BaSrTe2 [R-3m, #166], uniaxial [11-20] strain of +1.5% | DFT (PBEsol) | static εr: 12.3
P2Te5 [Fdd2, #43] | DFT-LDA | lowest zone-centre optic mode frequency (negative when imaginary): -31.78 cm⁻¹
LuAlTa2O8 [Imm2, #44] | CAM-B3LYP | calculated minimum vertical band gap: 7.612 eV
rhombohedral perovskite LaAlO3, under +2.25% shear between [1-100] and [11-20] | DFT (PBEsol) | strain energy per atom: 1.459 meV per atom | shearing stress: 2.322 GPa
Sc2O2IBr [C2/m, #12] | r²SCAN+D3(BJ) | effective mass of electrons: 2.12 m_e
Ba3Ca3Bi2SbH3 [R32, #155] | HSE03 | atomic volume: 29.2 Å³ per atom
TaTiW2 [Fm-3m, #225] | HSE06 hybrid DFT | atomic volume: 16.3 Å³ per atom
SiGe [Imm2, #44], at 2 GPa | HSE06 hybrid DFT | calculated minimum vertical band gap: 0.842 eV